Calculated properties

Al2InGaS6 [P-6m2]
functional: DFT-PBE
remark: doubtful: the gap is so narrow that the bands may be inverted
hole mass (harmonic mean over directions): 0.088 m_e

Sb$_2$Se$_2$Te [R$\bar{3}$m], +3% biaxial strain in the (0001) plane
functional: PBE+D3(BJ)
lattice constant a: 4.232 Å
lattice constant c: 27.62 Å
density: 6.151 g/cm³
mean distance to the nearest neighbour: 2.908 Å
shortest distance from Te to its first shell of neighbours: 3.157 Å
longest distance from Te to its first shell of neighbours: 3.157 Å
measured: unstrained Sb2Se2Te (hexagonal, R-3m): a = 4.12, c = 29.5 Å (single crystal, approximate, end of single-phase solid solution range)

SnGeO4 [Pnc2]
functional: DFT (r2SCAN)
mean electron effective mass: 0.21 m_e

ThPt2Ge2 [P4/nmm], +2% biaxial strain in the (001) plane
functional: DFT (r2SCAN)
density of states within about 0.2 eV of the Fermi level: 0.383 states/eV per atom
mean in-plane stress, positive in tension: 3.270 GPa